Q: What does r2SCAN with a full core hole give for an O atom (neighbours Ga at 1.86 Å (which has 5 O), Zn at 1.94 Å (4 O), In at 2.13 Å (5 O); 2.62 Å from the defect) at an O vacancy (charge 0; the missing O was bonded to 2 Ga and 1 Zn; nearest metals Zn at 1.6 Å, Ga at 1.8 Å, Ga at 1.8 Å, Zn at 3.2 Å and In at 3.4 Å) in a-InGaZnO4 cooled at a rate of 270 × 10¹² K/s (spectrum broadened by 1 eV, photon energies calibrated using the experimental ZnO peak) (remark: such values missed their lab check; a learned potential made the glass)?
A: The onset of the O K-edge absorption (where the cross-section reaches 0.25 Mb) is 531.07 eV, the centroid of the O K-edge absorption (over 528 to 548 eV) is 538.45 eV, the peak energy of the O K-edge absorption (1st of 3 peaks) is 534.6 eV, the peak energy of the O K-edge absorption (2nd of 3 peaks) is 540.0 eV and the peak energy of the O K-edge absorption (3rd of 3 peaks) is 545.5 eV.

Task: estimate the r2SCAN with a full core hole result for an O atom (neighbours Zn at 1.97 Å (which has 4 O), Zn at 2.06 Å (5 O), In at 2.09 Å (6 O)) in amorphous indium gallium zinc oxide with an atomic ratio of In:Ga:Zn = 5:1:6 (non-defective cell, melt-quench realization 3, spectrum broadened by 1 eV, photon energies calibrated using the experimental ZnO peak) (remark: such values missed their lab check; a learned potential made the glass).
Answer: onset of the O K-edge absorption (where the cross-section reaches 0.25 Mb) 531.32 eV, centroid of the O K-edge absorption (over 528 to 548 eV) 538.15 eV, peak energy of the O K-edge absorption (1st of 5 peaks) 533.0 eV, peak energy of the O K-edge absorption (2nd of 5 peaks) 535.7 eV, peak energy of the O K-edge absorption (3rd of 5 peaks) 538.5 eV and peak energy of the O K-edge absorption (4th of 5 peaks) 541.7 eV

Task: estimate the r2SCAN with half a core hole result for an O atom (neighbours Zn at 1.99 Å (which has 4 O), In at 2.14 Å (6 O), In at 2.23 Å (6 O), In at 2.35 Å (6 O)) in amorphous indium gallium zinc oxide with an atomic ratio of In:Ga:Zn = 3:1:1 (non-defective cell, melt-quench realization 2, spectrum broadened by 1 eV, photon energies calibrated using the experimental ZnO peak) (remark: such values missed their lab check; a learned potential made the glass).
Answer: onset of the O K-edge absorption (where the cross-section reaches 0.25 Mb) 531.60 eV, centroid of the O K-edge absorption (over 528 to 548 eV) 538.38 eV, peak energy of the O K-edge absorption (1st of 3 peaks) 533.4 eV, peak energy of the O K-edge absorption (2nd of 3 peaks) 537.2 eV and peak energy of the O K-edge absorption (3rd of 3 peaks) 539.4 eV

Q: What does r2SCAN with a full core hole give for an O atom (neighbours Zn at 2.07 Å (which has 4 O), In at 2.13 Å (5 O), In at 2.14 Å (5 O), In at 2.14 Å (5 O); 2.26 Å from the defect) at an O vacancy (charge +2; the missing O was bonded to 4 In; nearest metals In at 2.3 Å, In at 2.3 Å, In at 2.3 Å, In at 2.5 Å and In at 3.3 Å) in amorphous In-Zn mixed oxide with a molar In-to-Zn ratio of 1:1 (spectrum broadened by 1 eV, photon energies calibrated using the experimental ZnO peak) (remark: such values missed their lab check; a learned potential made the glass; the structure isn't a minimum in HSE06; includes a lasting rearrangement of the glass)?
A: The onset of the O K-edge absorption (where the cross-section reaches 0.25 Mb) is 531.52 eV, the centroid of the O K-edge absorption (over 528 to 548 eV) is 538.33 eV, the peak energy of the O K-edge absorption (1st of 2 peaks) is 533.7 eV and the peak energy of the O K-edge absorption (2nd of 2 peaks) is 539.7 eV.

Task: estimate the LAK with a full core hole on r2SCAN geometries result for an O atom (neighbours Zn at 1.88 Å (which has 4 O), Zn at 1.89 Å (4 O), In at 2.09 Å (6 O)) in amorphous indium gallium zinc oxide with an atomic ratio of In:Ga:Zn = 2:1:1 (non-defective cell, melt-quench realization 3, spectrum broadened by 1 eV, photon energies calibrated using the experimental ZnO peak) (remark: such values missed their lab check; a learned potential made the glass).
Answer: onset of the O K-edge absorption (where the cross-section reaches 0.25 Mb) 531.77 eV, centroid of the O K-edge absorption (over 528 to 548 eV) 538.27 eV, peak energy of the O K-edge absorption (1st of 2 peaks) 534.4 eV and peak energy of the O K-edge absorption (2nd of 2 peaks) 537.5 eV

Task: estimate the r2SCAN with a full core hole result for the mean spectrum of 8 random O atoms in amorphous indium gallium zinc oxide with an atomic ratio of In:Ga:Zn = 5:1:3 (non-defective cell, melt-quench realization 3, spectrum broadened by 1 eV, photon energies calibrated using the experimental ZnO peak) (remark: such values missed their lab check; a learned potential made the glass).
Answer: onset of the O K-edge absorption (where the cross-section reaches 0.25 Mb) 531.73 eV, centroid of the O K-edge absorption (over 528 to 548 eV) 538.58 eV and peak energy of the O K-edge absorption (the only peak) 533.7 eV

Q: What does r2SCAN with half a core hole give for an O atom (neighbours Ga at 1.89 Å (which has 4 O), Zn at 1.96 Å (4 O), Zn at 2.04 Å (4 O), Zn at 2.09 Å (5 O); 2.46 Å from the defect) at an O vacancy (charge +2; the missing O was bonded to 1 In and 3 Zn; nearest metals Zn at 2.0 Å, Zn at 2.3 Å, In at 2.4 Å, Zn at 2.6 Å and Zn at 3.3 Å) in amorphous indium gallium zinc oxide with an atomic ratio of In:Ga:Zn = 1:1:4 (spectrum broadened by 1 eV, photon energies calibrated using the experimental ZnO peak) (remark: such values missed their lab check; a learned potential made the glass)?
A: The onset of the O K-edge absorption (where the cross-section reaches 0.25 Mb) is 532.23 eV, the centroid of the O K-edge absorption (over 528 to 548 eV) is 538.78 eV, the peak energy of the O K-edge absorption (1st of 2 peaks) is 535.7 eV and the peak energy of the O K-edge absorption (2nd of 2 peaks) is 543.0 eV.

Task: estimate the r2SCAN with half a core hole result for an O atom (neighbours In at 2.08 Å (which has 4 O), In at 2.09 Å (5 O), In at 2.21 Å (6 O); 2.28 Å from the defect) at an O vacancy (charge +2; the missing O was bonded to 4 In; nearest metals In at 2.3 Å, In at 2.3 Å, In at 2.6 Å, In at 2.6 Å and In at 3.3 Å) in amorphous In-Ga-Zn oxide (In:Ga:Zn = 4:2:3) (1 eV broadening, energy scale calibrated to ZnO's measured peak) (remark: such values missed their lab check; a learned potential made the glass).
Answer: onset of the O K-edge absorption (where the cross-section reaches 0.25 Mb) 531.04 eV, centroid of the O K-edge absorption (over 528 to 548 eV) 538.24 eV, peak energy of the O K-edge absorption (1st of 2 peaks) 532.7 eV and peak energy of the O K-edge absorption (2nd of 2 peaks) 538.8 eV

Task: estimate the r2SCAN with a full core hole result for an O atom (neighbours In at 2.12 Å (which has 4 O), In at 2.14 Å (5 O), In at 2.17 Å (6 O)) in amorphous In2O3 (non-defective cell, melt-quench realization 3, spectrum broadened by 1 eV, photon energies calibrated using the experimental ZnO peak) (remark: such values missed their lab check; a learned potential made the glass).
Answer: onset of the O K-edge absorption (where the cross-section reaches 0.25 Mb) 531.13 eV, centroid of the O K-edge absorption (over 528 to 548 eV) 538.02 eV, peak energy of the O K-edge absorption (1st of 4 peaks) 533.1 eV, peak energy of the O K-edge absorption (2nd of 4 peaks) 535.7 eV, peak energy of the O K-edge absorption (3rd of 4 peaks) 538.6 eV and peak energy of the O K-edge absorption (4th of 4 peaks) 546.4 eV

Q: What does r2SCAN with a full core hole give for an O atom (neighbours Ga at 1.81 Å (which has 4 O), In at 2.11 Å (6 O), In at 2.16 Å (6 O)) in amorphous In-Ga mixed oxide with a molar In-to-Ga ratio of 1:1 (defect-free cell from quench 2, reconstructed into a lower-energy geometry, 1 eV spectral smearing, energy scale anchored to the experimental peak of ZnO) (remark: such values missed their lab check; a learned potential made the glass)?
A: The onset of the O K-edge absorption (where the cross-section reaches 0.25 Mb) is 531.74 eV, the centroid of the O K-edge absorption (over 528 to 548 eV) is 538.35 eV, the peak energy of the O K-edge absorption (1st of 2 peaks) is 533.7 eV and the peak energy of the O K-edge absorption (2nd of 2 peaks) is 539.3 eV.

Task: estimate the r2SCAN with a full core hole result for an O atom (neighbours Ga at 1.94 Å (which has 4 O), Ga at 1.94 Å (4 O), Zn at 2.11 Å (4 O), In at 2.24 Å (5 O); 3.72 Å from the defect) at an O vacancy (charge +2; the missing O was bonded to 2 In, 1 Ga and 1 Zn; nearest metals Ga at 2.1 Å, In at 2.3 Å, Zn at 2.5 Å, In at 2.7 Å and Ga at 3.6 Å) in amorphous indium gallium zinc oxide with an atomic ratio of In:Ga:Zn = 1:3:2 (spectrum broadened by 1 eV, photon energies calibrated using the experimental ZnO peak) (remark: such values missed their lab check; a learned potential made the glass; includes a lasting rearrangement of the glass).
Answer: onset of the O K-edge absorption (where the cross-section reaches 0.25 Mb) 532.82 eV, centroid of the O K-edge absorption (over 528 to 548 eV) 538.57 eV, peak energy of the O K-edge absorption (1st of 2 peaks) 535.0 eV and peak energy of the O K-edge absorption (2nd of 2 peaks) 545.7 eV

Q: What does r2SCAN with a full core hole give for an O atom (neighbours Ga at 1.85 Å (which has 4 O), Ga at 1.93 Å (5 O), In at 2.23 Å (5 O); 2.57 Å from the defect) at an O vacancy (charge 0; the missing O was bonded to 1 In, 1 Ga and 1 Zn; nearest metals Zn at 1.7 Å, In at 1.8 Å, Ga at 2.4 Å, Zn at 2.9 Å and In at 3.2 Å) in amorphous indium gallium zinc oxide with an atomic ratio of In:Ga:Zn = 2:1:2 (spectrum broadened by 1 eV, photon energies calibrated using the experimental ZnO peak) (remark: such values missed their lab check; a learned potential made the glass)?
A: The onset of the O K-edge absorption (where the cross-section reaches 0.25 Mb) is 531.96 eV, the centroid of the O K-edge absorption (over 528 to 548 eV) is 538.76 eV, the peak energy of the O K-edge absorption (1st of 4 peaks) is 534.3 eV, the peak energy of the O K-edge absorption (2nd of 4 peaks) is 538.4 eV, the peak energy of the O K-edge absorption (3rd of 4 peaks) is 541.6 eV and the peak energy of the O K-edge absorption (4th of 4 peaks) is 543.8 eV.